First-principles data

| Crystal | Case | Functional | Remark | Result |
|---|---|---|---|---|
| beta-trisilicon tetranitride | Pt_{Si} defect, charge -2, atom: Si with 4 N at 1.69 to 1.80 Å and 1 Pt at 2.42 Å, 2.4 Å from the defect | DFT-r2SCAN | the ground state's spin is unsure | ground-state q_Bader(Si) 3.06 e; Si Bader charge variation ΔQ with respect to the perfect lattice -0.02 e |
| clean (100) surface of silicon with buckled dimers in a p(2×2) arrangement | one impact of a neutral 25 eV Ar atom, incident 55° off normal, on a line 0.80 Å from Si at the top and 1.31 Å from Si 1.4 Å below the top, slab at 0 K, depth measured down from the highest host atom, negative above it | r2SCAN molecular dynamics | one trajectory, not a mean | kinetic energy of the substrate at t = 1.2 fs 0.00 eV; kinetic energy of the substrate at t = 7.1 fs 0.00 eV; kinetic energy of the substrate at t = 13.1 fs 0.02 eV; kinetic energy of the substrate at t = 19.2 fs 0.25 eV; kinetic energy of the substrate at t = 26 fs 3.56 eV; kinetic energy of the substrate at t = 34.2 fs 10.62 eV |
| Sn at the coincidence boundary between Mo (110) and Ru (0001) | substituted for Mo at a distance of 1.2 Å from the interface, solute areal density 1/(1.05 nm²), lattice-matched with 15:16 surface cells at a relative rotation of 24.7°, Ru lattice strained 3% and 0.9% | DFT-r2SCAN | not checked against measurements; an idealized interface, with no sites tried inside the Ru | segregation energy ΔE_seg from a bulk Mo substitutional site (negative if bound) -0.44 eV |
| Nb/AlN(10-10) (single adatom, bare surface) | - | transition-state theory on r2SCAN+rVV10 | this method missed its lab check on barriers; assumes that the spin changes freely along the path; functionals disagree on its spin | hopping rate per path in the second easiest direction at 25 °C 1.4e-24 s⁻¹; hopping rate per path in the second easiest direction at 100 °C 3.9e-17 s⁻¹; hopping rate per path in the second easiest direction at 250 °C 1.2e-08 s⁻¹; hopping rate per path in the second easiest direction at 400 °C 0.00062 s⁻¹ |